Calculations on cubic MnCu3Te4 (P-43m, No. 215) with HSE06 yield a density of states within about 0.4 eV of the Fermi level of 0.419 states/eV per atom, a spin polarisation near the Fermi level of 19.77 % and a largest spin moment on one atom of 3.970 μB.

Calculations on rocksalt CoC with MS-B86bl yield a density of states within about 0.4 eV of the Fermi level of 0.743 states/eV per atom.

With HSE06, we obtain for tetragonal Ti4MoAl3 (I4/mmm, No. 139) (remark: doubtful: the average over energy may be far from the value at the Fermi level itself, and can even change the other way) a density of states within about 0.4 eV of the Fermi level of 0.585 states/eV per atom.

Calculations on Ir substituting for Pt in YbPt3 (Pm-3m) (1 in 24) with optB88-vdW (remark: 4f moments left out) yield a density of states within about 0.4 eV of the Fermi level of 0.774 states/eV per atom, a net spin moment of the cell of 0.002 μB and a largest spin moment on one atom of 0.000 μB.

With PBEsol, we obtain for neutral antisite Mn on the vanadium sublattice (8-fold site) in orthorhombic V3WMn4 (Pmmm, No. 47) (32-atom cell) a density of states within about 0.4 eV of the Fermi level of 0.740 states/eV per atom, a spin polarisation near the Fermi level of 12.71 %, a net spin moment of the cell of 3.111 μB and a largest spin moment on one atom of 2.364 μB.

Calculations on a N-on-O substitution (4-fold site) in tetragonal Ti3O4 (I4/mmm, No. 139) (1 in 20) with r²SCAN+D3(BJ)-ATM yield a density of states within about 0.4 eV of the Fermi level of 0.326 states/eV per atom.

Calculations on Sn4S7Te (Pm) with r²SCAN+D3(BJ) yield a density of states within about 0.4 eV of the Fermi level of 0.085 states/eV per atom.

Calculations on a Sc-on-Ti substitution (site 2 of 3) in monoclinic MgTi5Ni6 (C2/m, No. 12) (1 in 10) with r2SCAN yield a density of states within about 0.4 eV of the Fermi level of 0.872 states/eV per atom.